Computed values

Compound; Case; Method; Remark; Result
fluorinated monoclinic ZrO2(-111), with 18.0 F per nm²; etch step *ZrF5 + HF(g) → *ZrF5-F + H (on 1 O) (HF splitting its H-F bond), 1.33 nm² cell; RPBE//r2SCAN+rVV10; "not checked against measurements; the surface is metastable, as it has a lower form"; reactant adsorption energy (negative if bound) 0.01 eV
α-cristobalite SiO2(101) with 4.9 single silanols per nm²; "reaction O-SiMe2(NMe2)* + H2O → O-SiMe2(OH)* + HNMe2 (co-reactant's ligand exchange; following O-H* + SiMe2(NMe2)2 → O-SiMe2(NMe2)* + HNMe2; the grafted Si is bonded to one O of the surface), 1.63 nm² cell"; ωB97M-V//r2SCAN+rVV10; not checked against measurements; "adsorption energy before reaction (negative if bound) -0.69 eV; ΔE_rxn from the separated reactants to the separated products -0.16 eV; reaction energy at the most stable site found, from separated reactants to separated products -0.47 eV; E_rxn with the gaseous product still adsorbed, relative to the separated reactants -0.45 eV; desorption energy of the volatile product 0.28 eV"
Si(110), with one F on each top Si atom; etch step (*Si)(*SiF)2SiF + HF(g) → (*SiF)2SiF2 + *SiH (HF breaking the Si-Si back bond), 1.25 nm² cell; rev-vdW-DF2//r2SCAN+rVV10; not checked against measurements; "reactant adsorption energy (negative if bound) -0.20 eV; E(product) − E(separated reactants) -0.73 eV"
β-Si₃N₄(0001) surface with 6.0 OH groups and 6.0 NH groups per nm²; etch step (*N)2(*NH)Si(OH) + H2O(g) → (*N)2Si(OH)2···*NH2 (H2O adding across the Si-N back bond (to *NH)), 1.50 nm² cell; r2SCAN+rVV10; "not checked against measurements; the surface is metastable, as it has a lower form"; "reactant adsorption energy (negative if bound) -0.64 eV; E(product) − E(separated reactants) 0.89 eV"
H-covered 4H-SiC(000-1); reaction H(g) + H* → H2(g) (abstraction by a radical) at a surface C atom, 0.98 nm² cell; ωB97M-V//r2SCAN+rVV10 with a CCSD(T) cluster correction; not checked against measurements; "adsorption energy before reaction (negative if bound) 0.04 eV; ΔE_rxn from the separated reactants to the separated products -0.08 eV; E_rxn with the gaseous product still adsorbed, relative to the separated reactants -0.15 eV; desorption energy of the volatile product 0.07 eV"
otherwise H-terminated Si(110); reaction SiH2Cl2(g) → SiH2Cl* + Cl* (dissociative adsorption) at two bonded surface atoms (bare Ge and bare Ge), 1.25 nm² cell; HSE06-D3(BJ)//r2SCAN+rVV10 with a ωB97M-V cluster correction; not checked against measurements; "adsorption energy before reaction (negative if bound) -0.48 eV; energy of the product relative to the separated reactants -1.76 eV"
(100) germanium with a 2×1 dimer reconstruction and every dimer atom singly F-terminated; etch step (*Ge)2(*GeF)GeF + HF(g) → (*Ge)2GeF2 + *GeHF (HF breaking the Ge-Ge dimer bond), 1.28 nm² cell; rev-vdW-DF2//r2SCAN+rVV10; not checked against measurements; "reactant adsorption energy (negative if bound) -0.38 eV; E(product) − E(separated reactants) -0.75 eV"
monolayer MoS2; etch step Cl2(g) → Cl (held as an anion, near the surface but with no covalent bond to it) + Cl (on 1 S) (Cl2 breaking its Cl-Cl bond), 1.40 nm² cell; RPBE//r2SCAN+rVV10; not checked against measurements; "adsorption energy before reaction (negative if bound) 0.03 eV; E(product) − E(separated reactants) 1.47 eV"